| Crystal | Space group | Case | Method | Surface energy [J/m²] |
|---|---|---|---|---|
| Ti3Nb2Mo | P21/m | (010) surface | r2SCAN | 2.2 |
| (11-23) Y3Rh4Hg surface | R-3m | - | r2SCAN | 1.5 |